DFT results

Task: estimate the hybrid DFT (HSE06) result for a neutral Y vacancy (site 1 of 2) in Y3Sc4N7 [R-3m] (42-atom cell) (remark: doubtful: the moment doesn't fit the electron count, so bands are partly filled on this k-mesh).
Answer: calculated width of the largest electronic gap close to EF 0.882 eV, calculated energy gap between occupied and unoccupied states 0.000 eV, net magnetic moment of the simulation cell (spin only) 1.5 μB and highest spin magnetic moment among all atomic sites 0.434 μB

Q: What does hybrid DFT (HSE06) give for a neutral O interstitial in KGeO6I [P312] (27-atom cell)?
A: The calculated width of the largest electronic gap close to EF is 3.592 eV and the calculated energy gap between occupied and unoccupied states is 3.592 eV.

Q: What does rVV10 give for ordered HfSnS2.5Se1.5 [#6]?
A: The calculated width of the largest electronic gap close to EF is 0.510 eV and the calculated energy gap between occupied and unoccupied states is 0.510 eV.

Q: What does DFT (r2SCAN) give for Ge replacing Sb (Ge_Sb) in ordered Cs2AuAs0.5Sb0.5 [#38] (substitution level 1/4)?
A: The calculated width of the largest electronic gap close to EF is 0.504 eV and the calculated energy gap between occupied and unoccupied states is 0.504 eV.

Q: What does hybrid DFT (HSE06) give for a neutral missing La atom (v_La) in La2ZrO5 [#63] (cell size N_atoms = 32) (remark: doubtful)?
A: The calculated width of the largest electronic gap close to EF is 2.542 eV.

Task: estimate the DFT (r2SCAN) result for a neutral missing O atom (v_O) (6-fold site) in oxide argyrodite Li6PO5Br (cell size N_atoms = 52).
Answer: calculated width of the largest electronic gap close to EF 3.678 eV and calculated energy gap between occupied and unoccupied states 2.689 eV

Q: What does r2SCAN0 give for Br substituting for Te (next to 3 Sc) in Sc2GeSb2Te7 [P-3m1] (1 in 21)?
A: The calculated width of the largest electronic gap close to EF is 0.352 eV and the calculated energy gap between occupied and unoccupied states is 0.000 eV.

Task: estimate the DFT (r2SCAN) result for Se replacing O (Se_O) (next to 6 Ba) in Ba3NiO4 [#167] (substitution level 1/16).
Answer: calculated width of the largest electronic gap close to EF 1.276 eV and calculated energy gap between occupied and unoccupied states 1.276 eV

Q: What does HSE06+SOC give for Lu replacing Ba (Lu_Ba) in NiAs-type barium oxide [#194] (substitution level 1/18) (remark: doubtful: the k-mesh, or the interpolation on it, may be too coarse)?
A: The calculated width of the largest electronic gap close to EF is 3.474 eV.
When undoped BaO (phase not stated) is measured, the band gap is 3.8 eV (123 to 303 K).

Task: estimate the PBEsol+U result for zincblende gallium nitride [#216].
Answer: calculated width of the largest electronic gap close to EF 1.737 eV and calculated energy gap between occupied and unoccupied states 1.737 eV
Experimentally, it has a band gap of 3.3 eV (cubic).

Q: What does r2SCANh give for Se replacing N (Se_N) in silver tetracyanoborate (AgBC4N4) [#215] (substitution level 1/16) (remark: doubtful: the cell isn't fully relaxed)?
A: The calculated width of the largest electronic gap close to EF is 2.978 eV, the calculated energy gap between occupied and unoccupied states is 0.000 eV, the net magnetic moment of the simulation cell (spin only) is 1 μB and the highest spin magnetic moment among all atomic sites is 0.420 μB.

Task: estimate the r2SCAN+rVV10 result for La substituting for Ti in rutile TiO2 [P42/mnm] (25% La).
Answer: calculated width of the largest electronic gap close to EF 1.773 eV and calculated energy gap between occupied and unoccupied states 0.909 eV
When undoped TiO2 (rutile, P42/mnm) is measured, the band gap is 3.1 eV (nominal reported gap).

Q: What does hybrid DFT (HSE06) give for a neutral S antisite on the Ge site (S_Ge) (site 7 of 7) in Ge7S2SeTe4 [#8] (cell size N_atoms = 42)?
A: The calculated width of the largest electronic gap close to EF is 0.294 eV and the calculated energy gap between occupied and unoccupied states is 0.000 eV.

Task: estimate the SCAN0 result for a neutral F interstitial (F_i) in KCrC4H4O10 [#12] (cell size N_atoms = 40).
Answer: calculated width of the largest electronic gap close to EF 2.950 eV, calculated energy gap between occupied and unoccupied states 2.950 eV, net magnetic moment of the simulation cell (spin only) 5 μB and highest spin magnetic moment among all atomic sites 2.892 μB

Q: What does MS0 give for the neutral Mg self-interstitial (Mg_i) in SrMg2WN4 [#31] (cell size N_atoms = 32)?
A: The calculated width of the largest electronic gap close to EF is 1.795 eV and the calculated energy gap between occupied and unoccupied states is 0.556 eV.

Q: What does DD-r2SCANH give for a neutral H interstitial (H_i) in cesium nickel bromide (CsNiBr3) [#194] (cell size N_atoms = 30) (remark: doubtful)?
A: The calculated width of the largest electronic gap close to EF is 4.389 eV, the calculated energy gap between occupied and unoccupied states is 4.389 eV, the net magnetic moment of the simulation cell (spin only) is 9 μB and the highest spin magnetic moment among all atomic sites is 1.680 μB.